Computed values

Calculations on pyrite-type CdSe2 with HSE06 yield a calculated energy gap of 1.50 eV.
Calculations on a neutral titanium vacancy (V_Ti) in Ge2 Si13 Ti33 [F222] with r²SCAN yield a total magnetic moment change ΔM upon vacancy formation of 0.26 μ_B.